Nb₄WMo₅ (P4/mmm, no. 123) was studied in DFT-r2SCAN, where its bare conduction-electron plasma energy Ep equals 7.61 eV, its minimum principal-axis bare plasma energy ħω_p,min equals 7.03 eV, its lowest-energy plasmon equals 11.17 eV, its plasmonic quality factor −ε1/ε2 at 633 nm equals 0.15, its opaque-surface solar absorptance α_sol equals 33 % and its visible light transmittance of a 10 nm film equals 19 %.